First-principles data

CsSc(SO4)2 (space group P-3m1) | r2SCAN+rVV10 | density 3.08 g/cm³ | energy above competing phases 13 meV/atom | cohesive energy 5.08 eV/atom; vs lab value: CsSc(SO4)2 (trigonal, anhydrous alum type, P321): density = 3.065 g/cm³ (293 K, pycnometry)
LiLaF4 (space group I-4) | DFT-r2SCAN | density 4.28 g/cm³ | cohesive energy 5.37 eV/atom
TbSc4S5 (space group R-3m) | DFT-r2SCAN | density 4.51 g/cm³ | energy above competing phases 21 meV/atom | states at Fermi level 0.52 per eV per atom
Li2NiO3 (space group C2/m) | r2SCAN+U | density 4.24 g/cm³ | energy above competing phases -43 meV/atom
YBiCI2 (space group P3m1) | r2SCAN+D4 | density 6.72 g/cm³ | energy above competing phases 570 meV/atom
NaZnZr2F11 (space group C2/m) | DFT-r2SCAN | density 3.74 g/cm³ | energy above competing phases 4 meV/atom | cohesive energy 5.21 eV/atom
LaNiGeN (space group P4/nmm) | DFT-r2SCAN | density 7.36 g/cm³ | energy above competing phases -79 meV/atom | cohesive energy 5.29 eV/atom | states at Fermi level 0.34 per eV per atom
TlTh2Te6 (space group Immm) | r2SCAN+rVV10 | density 7.59 g/cm³ | energy above competing phases -24 meV/atom | cohesive energy 4.44 eV/atom | states at Fermi level 0.09 per eV per atom
Be7SiN6 (space group P31m) | DFT-r2SCAN | density 2.87 g/cm³ | energy above competing phases 36 meV/atom | cohesive energy 5.52 eV/atom
SrPd3Zn2 (space group P6/mmm) | DFT-r2SCAN | density 8.15 g/cm³ | energy above competing phases -35 meV/atom | cohesive energy 3.52 eV/atom | states at Fermi level 0.27 per eV per atom
Ca2AsCl (space group R-3m) | r2SCAN+rVV10 | density 3.03 g/cm³ | energy above competing phases 24 meV/atom | cohesive energy 4.15 eV/atom
orthorhombic LiMgN | DFT-r2SCAN | density 2.43 g/cm³ | energy above competing phases -63 meV/atom | cohesive energy 3.47 eV/atom; vs lab value: LiMgN (antifluorite type): density = 2.41 g/cm³
CuScS2 (space group P3m1) | r2SCAN+rVV10 | density 4.00 g/cm³ | cohesive energy 5.13 eV/atom
CsAlS2 (space group C2/c) | DFT-r2SCAN | density 2.96 g/cm³
Cs2TeO3 (space group P321) | DFT-r2SCAN | density 4.59 g/cm³ | energy above competing phases -121 meV/atom | cohesive energy 3.64 eV/atom
Li2BaBi2 (space group P4/nmm) | DFT-r2SCAN | density 6.65 g/cm³ | energy above competing phases -18 meV/atom | cohesive energy 2.78 eV/atom | states at Fermi level 0.401 per eV per atom